compound  symmetry  case  method  result
SbOI  Pnma  -  r²SCAN+rVV10  low-frequency dielectric constant 48
CsGaS2-mC16  -  temperature: 300  Boltzmann equation in PET-MAD, on a structure that the potential relaxed and DFT didn't  κ_C/(κ_P + κ_C) at 300 K (phonon BTE, ML potential) 6 %; MLIP-BTE ratio of four-phonon to total scattering for heat-conducting modes at T = 300 K 17 %; MFP below which phonons contribute 50% of κ_lat at 300 K (ML potential, BTE) 8.1 nm
CsNaPdSb2  Cmcm  -  r²SCAN+rVV10  volume per atom 31 Å3/atom
NH4GaF4  I-4c2  -  DFT-HSE06  calculated E_g (direct) 8.03 eV